Simulation summary

a-InZnO (In:Zn = 1:2), Zn atom (with a share of the trapped electrons; neighbours O at 1.95, 2.03 and 2.06 Å; nearest metal In at 2.62 Å; 2.6 Å from the defect) at interstitial H (charge -1; as a hydroxyl; nearest metals Zn at 2.5 Å, Zn at 2.5 Å, Zn at 2.6 Å, Zn at 2.6 Å and In at 2.7 Å) by LAK ΔSCF on r2SCAN geometries (remark: not checked against measurements; a learned potential made the glass; it may ionize in a larger cell; metals trap two of the electrons, and in HSE06 such forms are almost never as stable as charge +1; without the cell's charged background, about 0.2 eV higher per unit of positive charge) -> EB(Zn 2p) − ⟨EB(Zn 2p, defect-free film)⟩ -0.04 eV